DFT results

With r²SCAN+rVV10, we obtain for monoclinic Cs3LaSc2S6 (Cm) an E_mix (ref. CsScS2 and CsLaS2, both R3m) of 20.60 meV per atom.